Relaxed structures from a DFT study of these cases:
- trimethylgallium adsorbed on a full inhibitor layer of aniline (bound by aniline → C6H6N* + ½ H2; 4.5 per nm²) on bare TiN(100)
- the reaction GaMe3 → C3H8Ga* + H* (by C-H scission, on the surface's metal atoms; GaMe3 = trimethylgallium) at a full inhibitor layer of aniline (bound by aniline → C6H6N* + ½ H2; 4.5 per nm²) on bare TiN(100)
- the reaction GaMe3 → GaMe2* + Me* (GaMe3 = trimethylgallium) at a full inhibitor layer of aniline (bound by aniline → C6H6N* + ½ H2; 4.5 per nm²) on bare TiN(100)
- the reaction [C6H6N]* + GaMe3 → Me* + [C6H6N]GaMe2 (GaMe3 = trimethylgallium) at a full inhibitor layer of aniline (bound by aniline → C6H6N* + ½ H2; 4.5 per nm²) on bare TiN(100)
- trimethylgallium adsorbed on a full inhibitor layer of aniline (bound by aniline → C6H6N* + ½ H2; 4.5 per nm²), less one molecule per cell, on bare TiN(100)
- the reaction GaMe3 → GaMe2* + Me* (GaMe3 = trimethylgallium) at a full inhibitor layer of aniline (bound by aniline → C6H6N* + ½ H2; 4.5 per nm²), less one molecule per cell, on bare TiN(100)
- the reaction [C6H6N]* + GaMe3 → Me* + [C6H6N]GaMe2 (GaMe3 = trimethylgallium) at a full inhibitor layer of aniline (bound by aniline → C6H6N* + ½ H2; 4.5 per nm²), less one molecule per cell, on bare TiN(100)

They can include metastable forms and reference structures, such as a clean host or a free molecule. Learned potentials proposed many of the starting structures, and made any amorphous part.

A slab (C45GaH51N87Ti80), relaxed in r2SCAN+rVV10 with the first 80 atoms held:
264
Lattice="13.3585 0 0 0 13.3585 0 0 0 27.5" pbc="T T F"
N 0 0 6
N 6.679 0 6
Ti 4.676 0.668 6
Ti 11.355 0.668 6
N 2.672 1.336 6
N 9.351 1.336 6
Ti 0.668 2.004 6
Ti 7.347 2.004 6
N 5.343 2.672 6
N 12.023 2.672 6
Ti 3.34 3.34 6
Ti 10.019 3.34 6
N 1.336 4.008 6
N 8.015 4.008 6
Ti 6.011 4.676 6
Ti 12.691 4.676 6
N 4.008 5.343 6
N 10.687 5.343 6
Ti 2.004 6.011 6
Ti 8.683 6.011 6
N 0 6.679 6
N 6.679 6.679 6
Ti 4.676 7.347 6
Ti 11.355 7.347 6
N 2.672 8.015 6
N 9.351 8.015 6
Ti 0.668 8.683 6
Ti 7.347 8.683 6
N 5.343 9.351 6
N 12.023 9.351 6
Ti 3.34 10.019 6
Ti 10.019 10.019 6
N 1.336 10.687 6
N 8.015 10.687 6
Ti 6.011 11.355 6
Ti 12.691 11.355 6
N 4.008 12.023 6
N 10.687 12.023 6
Ti 2.004 12.691 6
Ti 8.683 12.691 6
Ti 0 0 8.112
Ti 6.679 0 8.112
N 4.676 0.668 8.112
N 11.355 0.668 8.112
Ti 2.672 1.336 8.112
Ti 9.351 1.336 8.112
N 0.668 2.004 8.112
N 7.347 2.004 8.112
Ti 5.343 2.672 8.112
Ti 12.023 2.672 8.112
N 3.34 3.34 8.112
N 10.019 3.34 8.112
Ti 1.336 4.008 8.112
Ti 8.015 4.008 8.112
N 6.011 4.676 8.112
N 12.691 4.676 8.112
Ti 4.008 5.343 8.112
Ti 10.687 5.343 8.112
N 2.004 6.011 8.112
N 8.683 6.011 8.112
Ti 0 6.679 8.112
Ti 6.679 6.679 8.112
N 4.676 7.347 8.112
N 11.355 7.347 8.112
Ti 2.672 8.015 8.112
Ti 9.351 8.015 8.112
N 0.668 8.683 8.112
N 7.347 8.683 8.112
Ti 5.343 9.351 8.112
Ti 12.023 9.351 8.112
N 3.34 10.019 8.112
N 10.019 10.019 8.112
Ti 1.336 10.687 8.112
Ti 8.015 10.687 8.112
N 6.011 11.355 8.112
N 12.691 11.355 8.112
Ti 4.008 12.023 8.112
Ti 10.687 12.023 8.112
N 2.004 12.691 8.112
N 8.683 12.691 8.112
N 0 0.006 10.235
Ti 11.347 0.65 10.225
Ti 4.691 0.657 10.226
N 2.678 1.33 10.24
N 9.352 1.333 10.237
Ti 0.688 2.036 10.214
Ti 7.354 1.994 10.232
N 5.342 2.677 10.239
N 12.018 2.679 10.241
Ti 3.316 3.345 10.225
Ti 9.989 3.359 10.223
Ti 6.059 4.688 10.23
Ti 12.727 4.697 10.222
N 4.006 5.342 10.245
N 10.686 5.349 10.248
Ti 1.958 6.001 10.222
Ti 8.642 6.003 10.225
Ti 4.698 7.332 10.217
Ti 11.383 7.345 10.235
N 2.673 8.008 10.238
N 9.36 8.012 10.242
Ti 0.661 8.685 10.246
Ti 7.35 8.673 10.231
N 5.338 9.357 10.238
Ti 3.31 10.031 10.217
Ti 10.007 10.046 10.242
Ti 12.716 11.329 10.232
Ti 6.048 11.372 10.232
N 4.014 12.021 10.242
N 10.688 12.023 10.238
Ti 1.993 12.68 10.221
Ti 8.651 12.678 10.225
N 6.677 0.005 10.258
N 1.338 4.01 10.254
N 8.017 4 10.258
N 6.676 6.683 10.259
N 13.356 6.689 10.265
N 12.015 9.352 10.257
N 1.336 10.682 10.257
N 8.017 10.677 10.256
Ti 9.356 1.341 12.227
Ti 5.356 2.659 12.219
Ti 12.034 2.666 12.219
Ti 3.996 5.347 12.233
Ti 10.678 5.346 12.238
Ti 2.658 8.023 12.225
Ti 9.351 8.02 12.229
Ti 5.344 9.341 12.219
Ti 4.003 12.032 12.237
Ti 13.356 13.356 12.215
N 4.655 0.669 12.334
Ti 2.653 1.344 12.265
N 0.66 1.992 12.318
N 7.352 1.995 12.326
N 3.365 3.34 12.327
N 6.004 4.673 12.333
N 12.68 4.677 12.336
N 2.02 6.011 12.334
N 8.691 6.016 12.337
N 4.639 7.349 12.316
N 11.334 7.342 12.347
N 7.338 8.674 12.327
Ti 12.042 9.359 12.293
N 3.36 10.013 12.325
N 10.026 10.007 12.331
N 6.003 11.357 12.349
N 12.693 11.369 12.35
Ti 10.69 12.053 12.279
N 2.003 12.706 12.331
N 8.69 12.694 12.309
N 11.364 0.689 12.352
N 10.035 3.337 12.351
N 0.679 8.69 12.357
Ti 1.364 3.994 12.508
Ti 8.045 3.992 12.536
Ti 6.635 6.662 12.505
Ti 13.332 6.651 12.538
Ti 1.381 10.702 12.517
Ti 8.019 10.664 12.479
Ti 6.666 13.343 12.531
H 10.381 11.486 14.225
H 3.216 1.906 14.321
H 8.757 8.049 14.384
H 3.016 8.595 14.423
N 6.655 0.175 14.505
N 1.342 3.819 14.475
N 7.995 3.992 14.506
H 4.809 4.653 14.474
N -0.001 6.717 14.508
N 6.463 6.785 14.494
N 8.071 10.647 14.484
N 1.522 10.841 14.502
H 9.719 1.924 14.632
H 11.454 4.782 14.625
H 11.129 9.293 14.613
H 11.506 12.879 14.649
H 5.387 11.178 14.712
H 7.144 1.032 14.759
H 7.467 4.82 14.777
H 0.686 7.415 14.793
H 7.002 7.58 14.828
H 12.777 9.992 14.832
H 7.811 11.574 14.815
H 0.811 4.565 14.917
H 1.168 11.728 14.853
C 10.623 12.299 14.923
H 9.756 12.944 15.028
C 2.425 1.72 15.053
C 1.494 2.752 15.316
C 8.895 8.53 15.349
C 11.901 9.572 15.339
C 4.92 5.143 15.439
C 2.603 8.848 15.398
C 8.539 9.888 15.502
C 9.246 2.192 15.577
C 8.353 3.281 15.621
C 11.743 5.224 15.578
C 12.738 6.218 15.625
C 5.781 6.253 15.561
C 1.867 10.038 15.556
C 5.396 11.764 15.625
C 6.038 13.018 15.628
H 3.32 13.241 15.711
C 2.565 0.634 15.914
H 12.195 8.679 15.878
H 9.571 6.706 16.223
H 3.488 7.139 16.313
H 3.638 3.737 16.416
C 9.332 7.748 16.401
Ga 11.145 11.057 16.395
C 0.736 2.647 16.503
C 4.287 4.594 16.547
C 2.943 8.055 16.483
H 10.388 0.756 16.685
C 9.656 1.551 16.742
H 0.035 3.437 16.745
H 10.432 3.959 16.684
C 11.174 4.736 16.747
C 6.067 0.376 16.841
H 4.393 10.261 16.768
C 8.73 10.43 16.806
C 4.852 11.242 16.79
H 6.541 1.351 16.861
C 7.867 3.659 16.894
C 13.115 6.687 16.904
C 5.96 6.786 16.859
C 1.48 10.37 16.871
H 7.18 4.494 16.962
H 0.519 7.451 16.966
H 6.607 7.648 16.984
H 0.89 11.266 17.02
H 8.405 11.451 16.994
C 1.789 0.541 17.061
C 0.883 1.564 17.349
C 9.463 8.283 17.68
H 1.934 13.075 17.747
C 4.491 5.124 17.816
C 2.588 8.427 17.775
C 9.153 9.624 17.869
C 9.174 1.947 17.983
C 8.271 3.007 18.044
C 11.559 5.211 17.994
C 5.337 6.224 17.958
C 1.846 9.592 17.955
C 4.895 11.959 17.981
C 5.501 13.213 17.991
C 12.542 6.195 18.06
H 12.442 12.485 18.055
C 11.646 11.743 18.163
H 0.288 1.523 18.256
H 9.805 7.665 18.498
H 2.863 7.801 18.615
H 10.798 12.237 18.643
H 3.995 4.689 18.675
H 12.002 10.946 18.818
H 5.534 0.437 18.906
H 9.506 1.446 18.884
H 11.103 4.809 18.891
H 5.506 6.658 18.937
H 9.244 10.07 18.853
H 4.461 11.544 18.882
H 7.879 3.337 19
H 12.87 6.585 19.017
H 1.536 9.892 18.95

A slab (C45GaH51N87Ti80), relaxed in r2SCAN+rVV10 with the first 80 atoms held:
264
Lattice="13.3585 0 0 0 13.3585 0 0 0 27.5" pbc="T T F"
N 0 0 6
N 6.679 0 6
Ti 4.676 0.668 6
Ti 11.355 0.668 6
N 2.672 1.336 6
N 9.351 1.336 6
Ti 0.668 2.004 6
Ti 7.347 2.004 6
N 5.343 2.672 6
N 12.023 2.672 6
Ti 3.34 3.34 6
Ti 10.019 3.34 6
N 1.336 4.008 6
N 8.015 4.008 6
Ti 6.011 4.676 6
Ti 12.691 4.676 6
N 4.008 5.343 6
N 10.687 5.343 6
Ti 2.004 6.011 6
Ti 8.683 6.011 6
N 0 6.679 6
N 6.679 6.679 6
Ti 4.676 7.347 6
Ti 11.355 7.347 6
N 2.672 8.015 6
N 9.351 8.015 6
Ti 0.668 8.683 6
Ti 7.347 8.683 6
N 5.343 9.351 6
N 12.023 9.351 6
Ti 3.34 10.019 6
Ti 10.019 10.019 6
N 1.336 10.687 6
N 8.015 10.687 6
Ti 6.011 11.355 6
Ti 12.691 11.355 6
N 4.008 12.023 6
N 10.687 12.023 6
Ti 2.004 12.691 6
Ti 8.683 12.691 6
Ti 0 0 8.112
Ti 6.679 0 8.112
N 4.676 0.668 8.112
N 11.355 0.668 8.112
Ti 2.672 1.336 8.112
Ti 9.351 1.336 8.112
N 0.668 2.004 8.112
N 7.347 2.004 8.112
Ti 5.343 2.672 8.112
Ti 12.023 2.672 8.112
N 3.34 3.34 8.112
N 10.019 3.34 8.112
Ti 1.336 4.008 8.112
Ti 8.015 4.008 8.112
N 6.011 4.676 8.112
N 12.691 4.676 8.112
Ti 4.008 5.343 8.112
Ti 10.687 5.343 8.112
N 2.004 6.011 8.112
N 8.683 6.011 8.112
Ti 0 6.679 8.112
Ti 6.679 6.679 8.112
N 4.676 7.347 8.112
N 11.355 7.347 8.112
Ti 2.672 8.015 8.112
Ti 9.351 8.015 8.112
N 0.668 8.683 8.112
N 7.347 8.683 8.112
Ti 5.343 9.351 8.112
Ti 12.023 9.351 8.112
N 3.34 10.019 8.112
N 10.019 10.019 8.112
Ti 1.336 10.687 8.112
Ti 8.015 10.687 8.112
N 6.011 11.355 8.112
N 12.691 11.355 8.112
Ti 4.008 12.023 8.112
Ti 10.687 12.023 8.112
N 2.004 12.691 8.112
N 8.683 12.691 8.112
Ti 11.354 0.623 10.231
Ti 4.694 0.659 10.215
N 2.676 1.332 10.241
N 9.354 1.334 10.237
Ti 0.678 2.024 10.225
Ti 7.351 2 10.229
N 5.341 2.678 10.236
N 12.015 2.676 10.241
Ti 3.315 3.348 10.219
Ti 9.991 3.36 10.221
Ti 6.06 4.686 10.227
Ti 12.73 4.698 10.22
N 4.008 5.341 10.243
N 10.687 5.348 10.248
Ti 1.957 6 10.216
Ti 8.641 5.996 10.22
Ti 4.7 7.326 10.209
Ti 11.38 7.343 10.234
N 2.675 8.006 10.231
N 9.36 8.013 10.241
Ti 0.66 8.685 10.247
Ti 7.353 8.673 10.217
N 5.343 9.354 10.231
Ti 3.324 10.029 10.215
Ti 10.009 10.064 10.233
Ti 6.054 11.372 10.218
N 4.014 12.023 10.237
Ti 1.978 12.684 10.242
Ti 8.665 12.672 10.221
N -0.001 0.005 10.252
N 6.68 0.007 10.253
N 1.338 4.006 10.25
N 8.018 4 10.257
N 6.678 6.682 10.255
N 13.356 6.689 10.262
N 12.015 9.355 10.262
N 1.333 10.683 10.252
N 8.016 10.675 10.253
Ti 12.697 11.35 10.277
N 10.687 12.023 10.256
Ti 9.352 1.359 12.221
Ti 5.357 2.663 12.216
Ti 12.029 2.686 12.214
Ti 3.999 5.346 12.229
Ti 10.681 5.349 12.239
Ti 2.67 8.005 12.21
Ti 9.343 8.011 12.219
Ti 5.333 9.339 12.211
Ti 4.019 12.039 12.223
Ti 13.349 0.038 12.284
N 4.656 0.673 12.32
N 11.343 0.696 12.33
Ti 2.666 1.34 12.251
N 0.666 2.001 12.342
N 7.351 2.006 12.333
N 3.369 3.34 12.317
N 6.001 4.678 12.335
N 12.686 4.673 12.334
N 2.023 6.015 12.325
N 8.69 6.017 12.329
N 4.643 7.342 12.313
N 7.344 8.662 12.3
Ti 12.015 9.325 12.283
N 3.381 10.005 12.335
N 10.014 10.008 12.34
N 6.005 11.356 12.337
N 8.656 12.691 12.277
N 10.035 3.337 12.35
N 11.332 7.346 12.353
N 0.681 8.684 12.361
Ti 1.451 10.658 12.38
N 2.022 12.703 12.354
Ti 1.368 3.991 12.514
Ti 8.045 3.999 12.545
Ti 6.639 6.672 12.501
Ti 13.344 6.656 12.523
Ti 7.998 10.637 12.52
N 12.681 11.364 12.458
Ti 10.608 12.056 12.473
Ti 6.666 13.344 12.51
H 3.317 2.017 14.328
H 9.109 8.058 14.439
N 6.629 0.172 14.49
H 12.684 0.752 14.507
N 1.434 3.936 14.48
N 8.034 4.071 14.511
N 13.346 6.722 14.506
N 6.515 6.871 14.478
H 2.779 8.451 14.463
N 7.974 10.527 14.478
N 1.566 10.875 14.516
Ga 12.95 11.437 14.544
H 11.686 4.609 14.604
H 4.965 4.675 14.614
H 5.27 11.222 14.638
C 10.319 12.428 14.614
H 9.417 1.763 14.671
H 11.167 9.579 14.653
H 1.998 11.781 14.691
H 9.272 12.737 14.657
H 7.136 1.015 14.757
H 7.614 4.968 14.759
H 0.664 7.422 14.805
H 7.07 7.677 14.757
H 7.597 11.412 14.811
H 0.927 4.724 14.874
H 10.9 13.267 14.988
C 13.242 13.335 15.043
H 0.933 0.256 15.077
C 2.686 1.982 15.217
H 12.759 8.965 15.163
C 12.084 9.816 15.201
H 10.402 11.6 15.32
C 1.751 3.016 15.441
C 9.006 8.523 15.418
C 5.057 5.23 15.546
C 2.481 8.781 15.454
C 8.424 9.799 15.546
C 9.058 2.157 15.62
C 8.341 3.369 15.646
C 11.827 5.124 15.551
C 12.682 6.241 15.611
C 5.849 6.395 15.582
C 1.892 10.036 15.612
C 5.362 11.753 15.581
C 6.06 12.977 15.615
H 3.696 0.263 15.998
H 12.866 0.053 16.068
C 2.969 1.039 16.199
H 11.756 9.925 16.238
H 9.873 6.811 16.361
H 3.235 7.004 16.383
C 9.44 7.792 16.512
C 2.788 7.976 16.544
H 10.66 3.705 16.636
H 9.933 0.552 16.726
C 1.162 3.08 16.723
H 3.92 3.796 16.654
C 11.264 4.596 16.704
C 4.495 4.712 16.706
H 4.403 10.203 16.698
C 4.884 11.172 16.747
C 9.388 1.485 16.79
C 6.003 7.039 16.831
C 6.187 0.26 16.865
H 6.681 1.223 16.912
H 0.467 3.884 16.937
C 7.965 3.862 16.917
C 12.888 6.828 16.878
H 6.594 7.947 16.884
C 8.32 10.312 16.859
C 1.629 10.469 16.919
H 7.423 4.798 16.974
H 0.165 7.701 16.952
H 7.883 11.295 16.999
H 1.194 11.453 17.067
C 2.346 1.097 17.438
C 1.452 2.137 17.692
C 9.321 8.318 17.792
C 2.521 8.423 17.831
C 11.495 5.175 17.946
C 4.685 5.341 17.932
C 9.016 1.994 18.029
C 12.309 6.303 18.019
C 5.441 6.511 17.98
C 8.76 9.584 17.951
C 1.943 9.675 18.012
C 5.04 11.807 17.975
C 5.686 13.041 18.018
C 8.299 3.188 18.077
H 2.58 0.36 18.197
H 9.66 7.746 18.646
H 0.973 2.218 18.662
H 2.76 7.793 18.679
H 11.048 4.748 18.836
H 4.254 4.92 18.832
H 9.274 1.464 18.937
H 5.595 7.024 18.923
H 8.66 10.014 18.942
H 4.666 11.343 18.879
H 5.8 0.206 18.96
H 7.996 3.606 19.031
H 12.497 6.782 18.973
H 1.734 10.039 19.011

A slab (C45GaH51N87Ti80), relaxed in r2SCAN+rVV10 with the first 80 atoms held:
264
Lattice="13.3585 0 0 0 13.3585 0 0 0 27.5" pbc="T T F"
N 0 0 6
N 6.679 0 6
Ti 4.676 0.668 6
Ti 11.355 0.668 6
N 2.672 1.336 6
N 9.351 1.336 6
Ti 0.668 2.004 6
Ti 7.347 2.004 6
N 5.343 2.672 6
N 12.023 2.672 6
Ti 3.34 3.34 6
Ti 10.019 3.34 6
N 1.336 4.008 6
N 8.015 4.008 6
Ti 6.011 4.676 6
Ti 12.691 4.676 6
N 4.008 5.343 6
N 10.687 5.343 6
Ti 2.004 6.011 6
Ti 8.683 6.011 6
N 0 6.679 6
N 6.679 6.679 6
Ti 4.676 7.347 6
Ti 11.355 7.347 6
N 2.672 8.015 6
N 9.351 8.015 6
Ti 0.668 8.683 6
Ti 7.347 8.683 6
N 5.343 9.351 6
N 12.023 9.351 6
Ti 3.34 10.019 6
Ti 10.019 10.019 6
N 1.336 10.687 6
N 8.015 10.687 6
Ti 6.011 11.355 6
Ti 12.691 11.355 6
N 4.008 12.023 6
N 10.687 12.023 6
Ti 2.004 12.691 6
Ti 8.683 12.691 6
Ti 0 0 8.112
Ti 6.679 0 8.112
N 4.676 0.668 8.112
N 11.355 0.668 8.112
Ti 2.672 1.336 8.112
Ti 9.351 1.336 8.112
N 0.668 2.004 8.112
N 7.347 2.004 8.112
Ti 5.343 2.672 8.112
Ti 12.023 2.672 8.112
N 3.34 3.34 8.112
N 10.019 3.34 8.112
Ti 1.336 4.008 8.112
Ti 8.015 4.008 8.112
N 6.011 4.676 8.112
N 12.691 4.676 8.112
Ti 4.008 5.343 8.112
Ti 10.687 5.343 8.112
N 2.004 6.011 8.112
N 8.683 6.011 8.112
Ti 0 6.679 8.112
Ti 6.679 6.679 8.112
N 4.676 7.347 8.112
N 11.355 7.347 8.112
Ti 2.672 8.015 8.112
Ti 9.351 8.015 8.112
N 0.668 8.683 8.112
N 7.347 8.683 8.112
Ti 5.343 9.351 8.112
Ti 12.023 9.351 8.112
N 3.34 10.019 8.112
N 10.019 10.019 8.112
Ti 1.336 10.687 8.112
Ti 8.015 10.687 8.112
N 6.011 11.355 8.112
N 12.691 11.355 8.112
Ti 4.008 12.023 8.112
Ti 10.687 12.023 8.112
N 2.004 12.691 8.112
N 8.683 12.691 8.112
N 0.001 0.009 10.24
Ti 4.707 0.672 10.239
Ti 11.347 0.653 10.232
N 2.677 1.333 10.234
N 9.343 1.333 10.242
Ti 0.677 2.044 10.22
N 5.339 2.674 10.249
N 12.012 2.678 10.238
Ti 3.346 3.349 10.225
Ti 9.983 3.358 10.231
Ti 6.047 4.655 10.241
Ti 12.721 4.688 10.217
N 4.01 5.344 10.245
N 10.681 5.348 10.242
Ti 1.955 5.989 10.23
Ti 8.631 6.007 10.221
Ti 4.712 7.326 10.227
Ti 11.391 7.332 10.22
N 2.683 8.004 10.239
N 9.36 8.012 10.24
Ti 0.681 8.68 10.214
Ti 7.345 8.689 10.218
N 5.335 9.357 10.242
N 12.022 9.35 10.235
Ti 3.31 10.043 10.234
Ti 10.005 10.052 10.204
Ti 12.726 11.342 10.224
Ti 6.031 11.365 10.249
N 4.014 12.029 10.243
N 10.692 12.024 10.244
Ti 1.998 12.669 10.219
Ti 8.649 12.679 10.242
N 6.679 0.003 10.281
Ti 7.328 2.006 10.252
N 1.34 4.007 10.254
N 8.014 4.002 10.265
N 0.001 6.684 10.257
N 6.676 6.679 10.258
N 1.338 10.682 10.253
N 8.013 10.684 10.259
Ti 9.357 1.339 12.228
Ti 2.669 1.355 12.21
Ti 12.025 2.667 12.221
Ti 4.002 5.334 12.236
Ti 10.684 5.363 12.228
Ti 2.678 8.022 12.214
Ti 9.361 8.03 12.213
Ti 12.035 9.348 12.223
Ti 5.353 9.359 12.226
Ti 13.353 13.357 12.226
N 4.662 0.662 12.346
N 0.661 2 12.336
N 7.348 1.988 12.347
N 3.324 3.34 12.3
N 10.025 3.346 12.34
N 6.008 4.679 12.345
N 12.665 4.683 12.322
N 8.7 6.038 12.336
N 4.667 7.356 12.344
N 11.346 7.358 12.349
N 0.681 8.675 12.276
N 7.35 8.686 12.296
N 10.073 10.013 12.254
N 12.692 11.356 12.349
Ti 3.972 12.03 12.267
Ti 10.704 12.018 12.287
N 1.993 12.707 12.322
N 8.676 12.688 12.327
N 11.356 0.677 12.388
Ti 5.346 2.664 12.437
N 2.019 6.016 12.356
N 3.333 10.017 12.362
N 6.011 11.341 12.395
Ti 1.335 3.983 12.541
Ti 8.048 4.003 12.543
Ti 6.661 6.695 12.498
Ti 13.338 6.682 12.499
Ti 1.328 10.665 12.533
Ti 8.051 10.658 12.465
Ti 6.666 13.308 12.459
H 9.698 12.572 14.195
H 4.1 6.161 14.436
N 8.488 10.245 14.404
H 10.462 2.794 14.55
N 8.043 3.941 14.518
N 1.21 3.994 14.509
N 6.718 6.779 14.502
N 0.058 6.883 14.493
N 1.125 10.589 14.513
H 4.218 11.837 14.467
H 1.577 1.348 14.56
C 4.995 2.737 14.575
H 11.052 5.592 14.635
H 3.343 9.041 14.559
H 2.839 12.984 14.617
N 6.739 0.113 14.754
H 7.307 0.96 14.815
H 4.146 2.053 14.778
H 7.189 4.404 14.822
H 0.946 4.953 14.756
H 7.67 6.932 14.829
H 0.885 7.416 14.758
H 8 9.467 14.84
H 0.277 11.07 14.808
C 10.209 11.878 14.861
H 4.63 3.683 14.98
H 5.898 2.505 15.147
C 9.551 10.654 15.148
C 3.72 12.582 15.108
C 4.567 6.08 15.414
H 5.827 10.998 15.373
H 11.612 0.013 15.486
C 1.308 1.78 15.519
C 9.967 2.813 15.513
C 11.35 6.119 15.54
C 2.946 9.312 15.534
C 1.076 3.168 15.596
C 8.68 3.385 15.601
C 5.916 6.457 15.567
C 12.585 6.79 15.584
C 1.791 10.112 15.618
C 11.196 12.392 15.7
Ga 5.032 0.506 15.769
C 7.153 12.632 15.846
H 3.369 11.994 15.958
C 6.505 11.417 16.105
H 2.762 5.398 16.323
C 10.039 9.917 16.252
C 3.79 5.694 16.494
H 9.605 8.947 16.477
H 1.371 13.252 16.527
H 8.587 0.684 16.596
C 1.176 0.957 16.628
H 11.656 2.013 16.554
C 10.643 2.388 16.648
H 9.601 5.491 16.593
H 4.545 8.353 16.571
C 10.534 6.037 16.658
C 3.646 8.945 16.675
C 12.976 7.334 16.826
C 11.57 11.703 16.837
C 8.073 13.108 16.786
C 8.082 3.42 16.881
C 0.699 3.68 16.858
C 6.418 6.479 16.888
H 0.579 7.835 16.896
C 1.357 10.458 16.914
H 7.085 3.838 16.977
H 0.481 4.739 16.952
H 7.449 6.784 17.047
H 0.458 11.047 17.003
C 11.005 10.447 17.084
C 6.747 10.73 17.29
H 6.23 9.795 17.471
H 12.269 12.147 17.535
C 5.129 1.21 17.578
H 6.056 1.754 17.749
H 4.282 1.879 17.746
C 4.314 5.688 17.78
C 0.813 1.483 17.863
C 10.055 2.472 17.904
C 10.927 6.598 17.868
C 12.165 7.234 17.942
C 3.216 9.322 17.941
H 11.318 9.875 17.95
C 0.577 2.854 17.962
C 8.761 2.978 18.004
C 5.632 6.101 17.965
C 2.052 10.076 18.047
C 8.307 12.42 17.965
C 7.635 11.232 18.231
H 5.074 0.382 18.288
H 3.703 5.382 18.62
H 0.724 0.841 18.731
H 10.293 6.511 18.742
H 9.019 12.823 18.675
H 10.596 2.15 18.785
H 3.775 9.026 18.82
H 0.284 3.287 18.912
H 12.507 7.655 18.881
H 8.271 3.034 18.971
H 6.059 6.121 18.962
H 1.682 10.376 19.022
H 7.815 10.694 19.154
